Computed values

ordered Hf$_{0.5}$Zr$_{0.5}$O$_{2}$ (space group Cmmm, #65), ε$_{biax}$ = +1.5% in the (100) plane by DFT (PBEsol) -> energy relative to the unstrained cell 9.248 meV/atom, mean in-plane stress, positive in tension 7.859 GPa
InScZr (space group I4mm, #107) by HSE12 -> lowest optical phonon at the zone centre (negative if imaginary) 130.1 cm⁻¹
1T-S$_{2}$Ti, uniaxial strain ε = -1% along [11$\bar{2}$0] by r2SCAN+D3(BJ) -> lattice constant a 3.400 Å, lattice constant c 5.708 Å, density 3.274 g/cm³, mean distance to the nearest neighbour 2.409 Å, shortest distance from Ti to its first shell of neighbours 2.409 Å, longest distance from Ti to its first shell of neighbours 2.418 Å; vs experimental value: unstrained S2Ti (1T, P-3m1): a = 3.4, c = 5.7 Å; unstrained S2Ti (P-3m1): density = 3.22 g/cm³ (approximate)
CdO$_{6}$Sr$_{2}$Te (space group Fm$\bar{3}$m, #225) by DFT (PBEsol) (remark: doubtful) -> hole mass (harmonic mean over directions) 1.210 m_e
GaH$_{6}$Rb$_{3}$ (space group Fm$\bar{3}$m, #225) by DFT (PBEsol) -> shear modulus (Hill average) 6.34 GPa, Young's modulus (Hill average) 17.36 GPa, elastic constant C11 42.50 GPa, elastic constant C12 11.96 GPa, elastic constant C44 3.18 GPa
Sr3CaSe8 (space group P2) by DFT (r2SCAN) -> lowest optical phonon at the zone centre (negative if imaginary) 52.98 cm⁻¹
NiPd$_{8}$RuV$_{2}$ (space group C2/m, #12), uniaxial strain ε = +0.8% along [010] by hybrid DFT (HSE06) -> volume 13.9 Å³ per atom
BaCaAg2Te2F2 (space group P4mm) by DFT (r2SCAN) -> static dielectric constant 15.8
SSe$_{2}$TeZn$_{4}$ (space group R3m, #160) by AM05 -> hole mass (harmonic mean over directions) 0.243 m_e
GeLa$_{2}$PTe$_{2}$Y$_{2}$ (space group P2/m, #10) by optPBE-vdW -> volume 29.7 Å³ per atom
SSeSn (space group P2$_{1}$/m, #11) by DFT (LDA) (remark: doubtful: it includes the strain energy of another functional's geometry) -> formation energy -0.43 eV per atom
C$_{2}$N$_{4}$V$_{3}$Zr$_{3}$ (space group P3m1, #156) by DFT (PBEsol) -> bulk modulus 280 GPa
CoNi$_{3}$Sc$_{6}$Zn$_{2}$ (space group I4mm, #107) by hybrid DFT (HSE06) -> volume 16.6 Å³ per atom
LiAlSnPbO6 (space group R3) by DFT (r2SCAN) -> mean electronic relative permittivity 4.549, long-wavelength refractive index (mean over directions) 2.133
BiCa$_{2}$O$_{6}$Sc (space group R3, #146) by hybrid DFT (HSE06) -> calculated band gap 3.88 eV
H$_{4}$PtSr$_{2}$ (space group I4/mmm, #139) by DFT (r2SCAN) -> hole mass (harmonic mean over directions) 0.519 m_e